First-principles data

| Crystal | Space group | Case | Theory | Remark | Smallest-magnitude principal value of the ⁶⁷Zn hyperfine tensor [MHz] | Principal component of A(⁶⁷Zn) with the second-largest absolute value [MHz] | ⁶⁷Zn principal hyperfine coupling constant (largest in magnitude) [MHz] |
|---|---|---|---|---|---|---|---|
| InGaZnO4 | P2/m | Si on Ga's site next to Zn on Ga's site, Ga and Zn ordered in rows, charge +1, spin 1/2, about C1 symmetry, nucleus: Zn with 4 O at 1.94 to 1.99 Å, 2.5 Å from the atom with the most spin | hybrid DFT (HSE06) | the isotropic part lacks core polarization | -15.4 | -22.3 | -22.7 |